First-principles data

Compound	Symmetry	Theory	Remark	Computed band-gap energy [eV]
Sc2AgAl9	P4/mmm	r²SCAN	-	0.00
BaY2O4	Pnma	GW (G0W0 from r2SCAN)	-	5.48
SrGeIrO5	C2/c	r²SCAN	-	0.00
KCa2Ta3O10	P4/mmm	r²SCAN	-	2.74
La4AuIn	P21/m	r²SCAN	-	0.00
Ba2NdSbO6	R-3	GW (G0W0 from r2SCAN)	4f levels left out	6.33
GdSeI	Pmmn	HSE06	-	3.08
YPdGe2	Cmcm	r²SCAN	-	0.00
PuTcF7	P21	HSE06	-	2.23
CsUBr6	R-3m	HSE06	-	2.58
RbFeHfS3	P-1	HSE06	-	0.89
RbYP4O12	P21/c	r²SCAN	-	6.44
Pt2AuGa2	P4/mbm	r²SCAN	-	0.00
VNCl4	P-1	r2SCAN+U+rVV10	-	1.61
Mg4PdPt2Ag	R-3m	r²SCAN	-	0.00
Cu3SbS2	C2/m	HSE06	-	0.00